First-principles data

r2SCAN+rVV10 predicts that La4GeP2 (Cmcm) has a V/N of 30 A^3/atom.

DFT-r2SCAN predicts that Mg3Pd2In2 (R-3m) has a V/N of 19 A^3/atom.

r2SCAN+rVV10 gives rhombohedral Tl₃Ho₃US₈ (No. 166) a V/N of 27 A^3/atom.

DFT-r2SCAN predicts that orthorhombic BaAu₅Si₂ (No. 62) has a V/N of 21 A^3/atom.

r2SCAN+U+rVV10 gives monoclinic Mn₂(TeO₃)Br₂ (No. 11) a V/N of 19 A^3/atom.

DFT-r2SCAN predicts that orthorhombic Mg₂Ga₂Al₃ (No. 65) has a V/N of 18 A^3/atom.

DFT-r2SCAN predicts that La4IrPd2 (C2/m) has a V/N of 29 A^3/atom.

DFT-r2SCAN gives YFe2SiP (I4mm) a V/N of 15 A^3/atom.